Task: estimate the r²SCAN result for Nb$_{5}$MoSn$_{2}$ (P$\bar{4}$m2, No. 115) (under biaxial strain of -2% in the (001) plane).
Answer: DOS within ~0.2 eV of E$_{F}$ 0.856 states/eV per atom, strain-induced change in total energy 16.80 meV per atom and average in-plane stress (tensile positive) -7.656 GPa

Task: estimate the rev-vdW-DF2 result for CoTeI (P2$_{1}$/m, No. 11).
Answer: G$_{Hill}$ 18.76 GPa, Hill-averaged Young's modulus 47.13 GPa and Poisson's ratio (Voigt–Reuss–Hill average) 0.256